{"formula": "Zn5Ir4", "sg": "I4/mmm, #139", "xc": "HSE06", "calculated band-gap energy [eV]": 0.00}
{"formula": "ZrHf2S4Se2", "sg": "C2, #5", "xc": "r2SCAN+D3(BJ)", "calculated band-gap energy [eV]": 1.06}
{"formula": "CaSnZn2O4", "sg": "Pmm2", "xc": "HSE06", "calculated band-gap energy [eV]": 2.19}
{"formula": "InGaTe3", "sg": "Cmc21", "xc": "HSE06+D3(BJ)", "calculated band-gap energy [eV]": 1.07}
{"formula": "GaIrRuCr", "sg": "F-43m, #216", "case": "(110) surface, film 4.2 angstroms in thickness", "xc": "LDA", "remark": "not the ground state", "calculated band-gap energy [eV]": 0.00}
{"formula": "CoFeSb4", "sg": "P2/m, #10", "xc": "HSEsol", "calculated band-gap energy [eV]": 0.00}
{"formula": "Rh2SrO6", "sg": "P-31m, #162", "xc": "PBEsol+SOC", "calculated band-gap energy [eV]": 0.00}
{"formula": "CoCa2TeO6", "sg": "P21/c, #14", "case": "(010) surface, film 8.4 angstroms in thickness", "xc": "HSE06", "calculated band-gap energy [eV]": 1.64}
{"formula": "ZrNiSi", "sg": "P4/nmm", "case": "(001) surface, 12.7 Å film", "xc": "HSE06", "calculated band-gap energy [eV]": 0.00}
{"formula": "PbS", "sg": "P63/mmc, #194", "case": "(11-20) surface, film 4.1 angstroms in thickness", "xc": "LDA", "calculated band-gap energy [eV]": 1.35, "expt.": "bulk PbS (cubic, Fm-3m): band gap = 0.41 eV (298 K)"}
{"formula": "Ti2Ta", "sg": "P6/mmm", "case": "(10-11) surface, 9.1 Å film", "xc": "GGA-PBEsol", "calculated band-gap energy [eV]": 0.00}
{"formula": "GaAl5NP3As2", "sg": "Pm, #6", "xc": "PBE0", "calculated band-gap energy [eV]": 1.56}